Simulation summary

Mn2ZnAs2 in P-3m1 / r2SCAN0 / formation energy: -0.4 eV/atom
GaNb4S8 in F-43m / r2SCAN0 / formation energy: -1.3 eV/atom